Calculated properties

compound, space group, system, functional, ΔHf [eV atom⁻¹]
Zr4YO9, "P1, triclinic", -, DFT-r2SCAN, -3.64
trigonal SrGe2, -, -, DFT-r2SCAN, -0.57
TaInTl2S5, "P-1, triclinic", -, DFT-r2SCAN, -0.82
Al3GaO6, "Pna21, orthorhombic", spin-restricted, DFT-r2SCAN, -2.98